{"compound": "AuAgBr₂", "space_group": "C2/m", "method": "vdW-DF-cx", "volume per atom [A^3/atom]": 28}
{"compound": "SiH₂", "space_group": "Pnma", "method": "r²SCAN+rVV10", "ρ [g/cm3]": 1.27, "E_hull (compound itself excluded from the hull) [meV/atom]": 35, "cohesive energy per atom [eV/atom]": 3.13}
{"compound": "GaBr₂O₆Cl", "space_group": "C2", "method": "r2SCAN", "volume per atom [A^3/atom]": 19}
{"compound": "Pd₄H₃", "space_group": "R-3m", "method": "r2SCAN", "ΔHf [eV/atom]": -0.1}
{"compound": "AuRbTe", "space_group": "Cmcm", "system": "temperature: 600, doping: 20", "method": "scattering in proportion to the density of states in r²SCAN with spin-orbit coupling", "thermopower at 600 K for electron doping of 10²⁰ cm⁻³ in the DOS scattering model [uV/K]": -85, "p-type Seebeck coefficient S (10²⁰ cm⁻³, 600 K, DOS-proportional scattering) [uV/K]": 100}
{"compound": "Be₂CuIr", "space_group": "P4/mmm", "method": "phonons alone in r²SCAN, at 300 K", "electron λ_mfp (300 K, r2SCAN) [nm]": 15.2}
{"compound": "RaF₂", "space_group": "Fm-3m", "method": "r2SCAN", "coherence fraction κC/(κP + κC) at room temperature from r2SCAN BTE calculations [%]": 1, "κL anisotropy (max/min) at room temperature from the r²SCAN phonon BTE": 1.00, "lowest principal lattice thermal conductivity at room temperature from the phonon Boltzmann equation with r2SCAN force constants [W/(m·K)]": 8.63, "⟨Γ/ω⟩ (phonon BTE, r2SCAN, 300 K) [%]": 2.4, "lattice contribution to the thermal conductivity at room temperature, maximized over direction (Boltzmann equation, r2SCAN functional) [W/(m·K)]": 8.63, "thermal-conductivity-weighted median phonon mean free path at room temperature from r2SCAN BTE calculations [nm]": 64.1}
{"compound": "Mo₄Hg₂Te₃Se₅", "space_group": "Pm", "method": "r²SCAN+rVV10", "volume per atom [A^3/atom]": 23}